Calculated properties

According to r²SCAN+rVV10, the reaction WCl5 → WCl4* + Cl* (dissociative adsorption) on Au(111) clean surface (slab model with a 1.16 nm² lateral cell) has a ZPE(TS) − ZPE(adsorbed state) of 0.00 eV, a zero-point vibrational energy (ZPVE) correction to the TS energy, relative to the separated reactants of 0.00 eV, a ZPE correction to the adsorption energy of the unreacted adsorbed state of 0.00 eV and a ΔZPE of reaction (separated reactants → product) of -0.01 eV.
At the collision-limit rate theory on ωB97M-V//ωB97X-D3(BJ) level, the homogeneous gas-phase protolytic reaction between TiH2Br2 and H2 producing TiH3Br and HBr (remark: this method missed its lab check on rates; no saddle was found, and the real rate may be far lower) shows a log10 rate constant (upper bound, cm3 molecule-1 s-1, 100 °C, high-P limit) of -34.7, a log10 rate constant (upper bound, cm3 molecule-1 s-1, 200 °C, high-P limit) of -29.1, a log10 rate constant (upper bound, cm3 molecule-1 s-1, 300 °C, high-P limit) of -25.4 and a log10 rate constant (upper bound, cm3 molecule-1 s-1, 400 °C, high-P limit) of -22.8.
According to r²SCAN-D4/SMD//B3LYP-D4, neutral hydrolysis of the Si–C bond of the SiC or SiCO model cluster Si(OH)3-CH2SiH3 in water (associative reaction in pure water with 6 more waters included explicitly) (remark: this method missed its lab check) has a ΔG of the reactant complex vs. separated reactants (25 °C) of 1.0 kJ/mol, a ΔGIM relative to the sum of the isolated reactants (adduct intermediate, T = 25 °C) of 60.4 kJ/mol, a ΔG‡ of TS2 for Si–C cleavage with 2 H transfers at 25 °C, measured from the separated reactants of 158.5 kJ/mol and a G(product complex) − G(separated reactants) at 25 °C of -79.4 kJ/mol.
At the HSE06 on r²SCAN geometries level, an H atom (neighbours Zn at 1.68 Å (which has 3 O), Zn at 1.74 Å (3 O); nearest O at 2.58 and 2.63 Å) at an O vacancy with one H 2.1 Å away (charge -1; as H on metal; the missing O was bonded to 1 Ga and 2 Zn; the metals nearest to the vacant site are Ga at 1.4 Å, Zn at 1.7 Å, Zn at 1.7 Å, Zn at 2.9 Å and Ga at 3.2 Å) in amorphous Ga-Zn oxide (Ga:Zn = 1:5) (remark: such values missed their lab check, which had only other elements; a learned potential made the glass; metals trap two of the electrons, and in HSE06 such forms are almost never as stable as charge +1) shows a ²H C_Q of 0.055 MHz and a η (EFG) of 0.45.
According to rev-vdW-DF2, the band of the Si-O stretch of O bonded to Si and Y (the higher in wavenumber of 2 such; one mode per cell) at the reacting site after the step Y-O-H* + HfCl4 → Y-O-HfCl3* + HCl (earlier: YCp3 binds at O-H and loses Cp as CpH, then H2O replaces the grafted group's Cp with OH, releasing CpH (twice)) on hydroxylated α-cristobalite SiO2(101) (single silanols, 4.9 OH/nm²) (computational cell 1.6 nm² in area) (remark: such values missed their lab check in r2SCAN+rVV10; one OH had gained or lost an atom beforehand, which the equation doesn't show; the product may have lower forms) has a ν̃_harm of 1053 cm⁻¹.
According to r2SCAN, the Zr atom at the [1-100]-axis symmetric tilt grain boundary on the (11-24) plane of hcp Ru (areal solute density 1/0.65 nm⁻²) (remark: this method missed its lab check) has a min E_seg vs. substitutional solute in bulk Ru (E_seg < 0: segregation favored) of -1.13 eV.
According to rev-vdW-DF2, an ordered monolayer of the phosphonic acid C7H9O3P (R-PO(OH)2 → RPO3H* + H*, R = benzyl, H* on a surface anion) on bare rutile TiO2(110) (3.49 molecules per square nanometre, with 2 in the computational cell) (remark: this kind of calculation missed its lab check; sensitive to the slab's thickness; such changes were mostly too negative; protons moved, so the layer isn't quite the equation's product) has a work function shift ΔΦ on coating (vacuum-level step, excluding band bending) of -1.50 eV.
At the r²SCAN on rescaled PBEsol geometries level, a free-standing (0001) slab, 1.19 nm thick, of hexagonal Co (P63/mmc) (6-atomic-layer slab, ordered H adsorption on the top side at a coverage of 9.6 × 10¹⁴ atoms/cm², conduction along [1-100] at 300 K) (remark: not checked against measurements) shows a ballistic conductance per unit width of 14.6 G₀/nm, an area-specific ballistic conductance G_bal/A of 0.945 ×10¹⁵ S/m², a ballistic conductance per area normalized to the bulk value of 0.918, a relative conductivity σ/σ_bulk (constant-τ approximation, same τ for both) of 0.865 and a majority-spin fraction of the ballistic conductance of 52 %.
According to r2SCAN, F migration by the interstitial mechanism in Mo2C (Pbcn) (at the highest saddle for diffusion along [001], F next to 5 Mo and 2 C) has a nearest F–Mo separation of 2.08 angstrom, a nearest F–C separation of 2.44 angstrom, a separation of the fluorine atom from the closest ideal F-neighboring molybdenum lattice site of 1.70 angstrom and a jump length of F of 1.72 angstrom.
At the PBEsol on HSE06 geometries level, a nitrogen atom occupying an oxygen lattice site complexed with a titanium atom occupying a hafnium lattice site in baddeleyite-type HfO2 (charge 0, spin 1/2, on the O site with 3 Hf at a mean 2.08 Å, about C1 symmetry, nucleus: Hf with 6 O at 2.02 to 2.27 Å and 1 N at 2.22 Å, 2.22 Å from the atom with the most spin) (remark: hardly checked against measurements for such a metal; this charge is never the stable one; the isotropic part lacks core polarization) shows a ¹⁷⁷Hf isotropic hyperfine parameter a_iso of -13.5 MHz and a ¹⁷⁷Hf anisotropic hyperfine parameter b (A∥ = a + 2b) of -0.34 MHz.
At the DD-PBE0 on HSE06 geometries level, an oxygen divacancy in zircon-type ZrSiO4 (charge -3, spin 1/2, about C1 symmetry, nucleus: O with 1 Si at 1.70 Å and 2 Zr at 2.10 to 2.20 Å, 3.8 Å from the atom with the most spin) (remark: the sign means little, as η is near 1) shows a quadrupolar coupling constant χ of oxygen-17 of -2.52 MHz.
According to r2SCAN, a chlorine atom occupying an oxygen lattice site complexed with a silicon atom occupying a zirconium lattice site in monoclinic ZrO2 (P21/c) (charge -1, on the O site with 3 Zr at 2.05 to 2.16 Å, atom: Zr with 6 O at 2.09 to 2.33 Å and 1 Cl at 2.76 Å, 2.8 Å from the defect) has a Zr Bader charge q (ground state) of 2.54 e and a defect-induced change in the Bader charge on zirconium of -0.12 e.
At the HSE06 level, silver at an interstitial site in rhombohedral LaAlO3 (R-3c) shows a dNN(Ag–O) at q = +3 of 1.94 angstrom, a dNN(Ag–O) at q = +2 of 2.04 angstrom and a dNN(Ag–O) at q = +1 of 2.14 angstrom.
According to LAK on r²SCAN geometries, a Zn atom (bonded to 5 O; 3.77 Å from the defect) at an O vacancy with one H 2.6 Å away (charge -1; as H on metal; the missing O was bonded to 3 In and 1 Zn; the metals nearest to the vacant site are Ga at 1.7 Å, In at 1.7 Å, In at 2.5 Å, In at 2.9 Å and Zn at 3.2 Å) in amorphous indium gallium zinc oxide with an atomic ratio of In:Ga:Zn = 4:1:1 (remark: such values missed their lab check; a learned potential made the glass; metals trap two of the electrons, and in HSE06 such forms are almost never as stable as charge +1) has a QCC C_Q for Zn-67 of 14.8 MHz.
According to r2SCAN, an atom of phosphorus replacing ruthenium at the coincidence interface joining the (110) face of RuAl to the (0001) face of titanium (1 solute per 1.26 nm², 10:18 surface unit cell match, twist angle 5.3°, Ti strain -2.2% and -4.2%) (remark: not checked against measurements; an idealized interface, with no sites tried inside the Ti) has an impurity segregation energy at the most favourable site with respect to a substitutional lattice site in bulk RuAl (negative = exothermic) of -0.33 eV.
According to r²SCAN on r²SCAN+rVV10 geometries, one Ne atom in amorphous-phase Al2SiO5 (remark: not checked against measurements; a learned potential made the glass; in some cells counted from a lower form of the glass) has a migration barrier from the lowest-energy site to the highest saddle point on the most favorable path through the glass, median across 5 simulation cells of 1.62 eV.
According to r²SCAN with HSE06 band edges, Pt on Ba's site in rhombohedral BaTiO3 (R3m) (remark: spin-orbit coupling matters here, and is left out; less sure for a partly filled d or f shell; an unsure finite-size correction; the carriers may be the host's own; a charge may not be stable; the host's gap is unsure) has a (6+/5+) level relative to the valence band maximum of 0.39 eV and a (6+/5+) level's depth below the conduction band minimum of 3.57 eV.
According to RPBE-D3(0) on r²SCAN+rVV10 geometries, one F atom on free-standing pristine graphene (remark: barely checked against measurements) has an adsorption energy at the most favorable site (isolated-atom reference, positive if exothermic) of 1.53 eV and an E_ads(½ F2) at the deepest site of -0.56 eV.
At the PBEsol on r²SCAN geometries level, gallium hopping between interstitial positions in cubic ZrN (Fm-3m) (remark: not checked against measurements) shows an activation energy for migration in three dimensions of 2.76 eV, a solution energy at the highest saddle point, relative to bulk Ga of 11.01 eV, an E_int − E_min, with E_int for the true interstitial and E_min for the lowest-energy form, on a host site of 1.77 eV and an activation energy for migration as a true interstitial, with no stop on a host atom's site of 0.99 eV.
According to PBEsol on r²SCAN geometries, interstitially incorporated Ge in amorphous Ti47N33O20 (atom relaxed after insertion at the largest voids, unweighted mean over sites) (remark: not checked against measurements; a learned potential made the glass) has a dissolution energy relative to bulk Ge of 1.19 eV.
According to r2SCAN, an O atom (bonded to 1 In and 2 Ga; 3.51 Å from the defect) at interstitial H (charge -1; as a hydroxyl; nearest metals Ga at 2.4 Å, Ga at 2.5 Å, Ga at 2.8 Å, In at 2.9 Å and In at 3.2 Å) in amorphous In-Ga oxide (In:Ga = 1:2) (remark: not checked against measurements; a learned potential made the glass; metals trap two of the electrons, and in HSE06 such forms are almost never as stable as charge +1; includes a lasting rearrangement of the glass; without the cell's charged background, about 0.2 eV higher per unit of positive charge; with the core hole its sign may differ) has an O 1s binding energy shift in the initial-state approximation, relative to the O mean in the pristine film of -0.76 eV and an initial-state O 1s core-level binding energy shift relative to the same atom in the defect-free structure of -0.95 eV.
According to rev-vdW-DF2 on r²SCAN+rVV10 geometries, the reaction Si-CH3 + CH3OH → Si-OCH3 + CH4 of one molecule with one Si-CH3 bond in carbon-doped oxide (SiCOH) with one CH3 per Si (amorphous Si22C22O33H66 model) (via the lowest-energy TS located among the bonds studied) (remark: barely checked against measurements; the glass is a bond-switching model; probably about 0.2 eV too low, to judge by coupled cluster on molecules) has an energy barrier relative to the most stable pre-reaction complex at the bond of 1.73 eV.
At the r²SCAN-D4//ωB97X-D3(BJ) level, the oxidative addition reaction PtCl2(CO) + Cl2 → PtCl4(CO) in the gas phase (remark: the same calculation in ωB97M-V missed its lab check on transition metals' reaction enthalpies) shows a heat of reaction ΔH at 298 K of -72.7 kJ/mol.
According to RPBE on r²SCAN geometries, scandium diffusion via vacancies in hexagonal ZrB2 (P6/mmm) (on the Zr sublattice, in a pair with one Zr vacancy) (remark: not checked against measurements; may not be converged with the cell's size) has a solute–vacancy binding energy (positive = attractive) of -0.17 eV.